Ru(0001), with a full layer of H in fcc hollows, surface Ru atom (bonded to 2 H and 9 Ru, and to Hf of the adsorbate; level with the adsorbate-free surface's top heavy atom; one of 2 alike) beside reacted Hf(OEt)4 (turned into C8H21HfO4 (with H from the slab, on Ru)), coverage 0.63 per nm² | r²SCAN on r²SCAN+rVV10 geometries (remark: other products may be lower) | Bader effective charge of ruthenium in the ground state -0.09 e | Q$_{Bader}$ of Ru (final state, incl. core-hole charge) -0.38 e | spread of the Ru 3d5/2 initial-state shifts across like atoms (highest minus lowest) 0.05 eV